PBE run on Al1 O6 Sc3 (R3) finished: calculated band gap E_g = 4.37 eV
HSE06@PBE run on GeSnO2 (P21/m) finished: calculated band gap E_g = 0.80 eV